Computed values

rev-vdW-DF2 run on reaction Ir(CH2CHCHCH2)(Cp)* → Ir(CH2CHCCH2)(Cp)* + H* on Ir(211) precovered with 5.5 H per nm², periodic surface cell of 1.82 square nanometres finished: length of the breaking C-H bond in the transition state = 1.32 Å, modulus of the imaginary harmonic frequency of the transition structure on a rigid slab = 366 cm-1, q_Bader(ads) at the TS = 0.28 e, ZPE correction to the forward barrier = -0.15 eV
rev-vdW-DF2 run on the reaction Rh(C2H4)2(acac)* → Rh(CH3C(O)CHC(CH2)O)(C2H4)2* + H* on Rh(211) precovered with 7.3 CO per nm², 1.78 nm² cell, acac: acetylacetonate finished: length of the breaking C-H bond in the transition state = 1.47 Å, modulus of the imaginary harmonic frequency of the transition structure on a rigid slab = 844 cm-1, q_Bader(ads) at the TS = 0.15 e, ZPE correction to the forward barrier = -0.14 eV